| formula | symmetry | functional | bulk modulus B [GPa] | measured |
|---|---|---|---|---|
| cubic Zr6AgAu | Pm-3 | DFT-r2SCAN | 115 | - |
| hexagonal chromium(I) hydride | P63/mmc | DFT-PBE | 249 | bulk modulus 248 GPa (298 K, DAC XRD compression) |
| tetragonal ScIr4InAs | P4/mmm | DFT-r2SCAN | 208 | - |
| tetragonal Hf4TiGa3 | I4/mcm | DFT-PBE | 118 | - |